r2SCAN on HSE06 geometries run on alpha-Al2O3 in R-3c, N on O's site, charge 0, spin 1/2, about C2 symmetry finished: net spin on all the Al atoms = 0.03 electrons, net spin on all the N atoms = 0.80 electrons, net spin on all the O atoms = 0.17 electrons